crystal & space group & system & method & specific surface energy [J/m2] \\
\hline
LaPd2Al2 & P4/nmm & (101) surface & r2SCAN+rVV10 & 1.55 \\